## Rb3AsO4 (rubidium arsenate) in P63
HSE06 results
elastic constant C33: 18.60 GPa
elastic constant C44: 7.44 GPa
Poisson's ratio (Hill average): 0.332
longitudinal speed of sound in a polycrystal: 2.142 km/s
transverse speed of sound in a polycrystal: 1.073 km/s
elastic Debye temperature: 119.6 K

## CaSiSeO6 in P312
GGA-PBEsol results
elastic constant C33: 164.6 GPa
elastic constant C44: 53.49 GPa
Poisson's ratio (Hill average): 0.264
longitudinal speed of sound in a polycrystal: 7.553 km/s
transverse speed of sound in a polycrystal: 4.276 km/s
elastic Debye temperature: 636.6 K

## In2SnSTe2 in P3m1
GGA-PBEsol results
elastic constant C33: 50.66 GPa
elastic constant C44: 14.73 GPa
Poisson's ratio (Hill average): 0.369
longitudinal speed of sound in a polycrystal: 3.023 km/s
transverse speed of sound in a polycrystal: 1.379 km/s
elastic Debye temperature: 153.7 K

## TaNbN in P4/nmm
HSE06 results
elastic constant C33: 424.2 GPa
elastic constant C44: 97.45 GPa
Poisson's ratio (Hill average): 0.312
longitudinal speed of sound in a polycrystal: 5.981 km/s
transverse speed of sound in a polycrystal: 3.126 km/s
elastic Debye temperature: 443.3 K

## BaMgGa3 in I-4m2
HSE06 results
elastic constant C33: 81.23 GPa
elastic constant C44: 46.14 GPa
Poisson's ratio (Hill average): 0.189
longitudinal speed of sound in a polycrystal: 4.230 km/s
transverse speed of sound in a polycrystal: 2.621 km/s
elastic Debye temperature: 298.7 K

## BaNi3Ag2 in P6/mmm
HSE06 results
remark: doubtful: a missing or small moment may come from starting with too little spin, or none
elastic constant C33: 172.2 GPa
elastic constant C44: 37.22 GPa

## TaWMo4 in P-3m1
GGA-PBEsol results
elastic constant C33: 419.0 GPa
elastic constant C44: 140.8 GPa
Drude plasma energy (mean over directions): 7.582 eV
Drude plasma energy (in the basal plane): 7.428 eV
Drude plasma energy (along c): 7.882 eV
resistivity times mean free path, ρλ (mean over directions): 7.678 10⁻¹⁶ Ω m²

## SrLaCo2N2 in P-4m2
GGA-PBEsol results
elastic constant C33: 181.9 GPa
elastic constant C44: 39.75 GPa
Poisson's ratio (Hill average): 0.309
longitudinal speed of sound in a polycrystal: 5.573 km/s
transverse speed of sound in a polycrystal: 2.930 km/s
elastic Debye temperature: 387.7 K

## TaMo3S4Se4 in P3m1
rVV10 results
elastic constant C33: 57.75 GPa
elastic constant C44: 11.85 GPa
Poisson's ratio (Hill average): 0.261

## Sn3Ge2Pb in I-4m2
rev-vdW-DF2 results
elastic constant C33: 53.33 GPa
elastic constant C44: 24.23 GPa
Poisson's ratio (Hill average): 0.272
longitudinal speed of sound in a polycrystal: 3.249 km/s
transverse speed of sound in a polycrystal: 1.819 km/s
elastic Debye temperature: 186.7 K

## SrSnF6 in R-3
GGA-PBEsol results
elastic constant C33: 107.4 GPa
elastic constant C44: 14.66 GPa
Poisson's ratio (Hill average): 0.319
longitudinal speed of sound in a polycrystal: 3.688 km/s
transverse speed of sound in a polycrystal: 1.902 km/s
elastic Debye temperature: 268.0 K

## Y2CuAgC in P4/mmm
GGA-PBEsol results
elastic constant C33: 222.0 GPa
elastic constant C44: 35.37 GPa
Poisson's ratio (Hill average): 0.305
longitudinal speed of sound in a polycrystal: 4.985 km/s
transverse speed of sound in a polycrystal: 2.639 km/s
elastic Debye temperature: 333.2 K